First-principles data

Crystal, System, Theory, Remark, Infrared band strength per cell for out-of-plane polarisation [km/mol]
2×1-reconstructed (100) face of silicon with each row consisting of identically oriented NH2–Si–Si–H dimers, "band of the Si-H stretch of SiH bonded to three Si (3 modes per cell) at the reacting site after the step N-H* + HfCl4 → N-HfCl3* + HCl, 1.2 nm² cell", DFT (PBEsol), not checked against measurements; the product may have lower forms, 18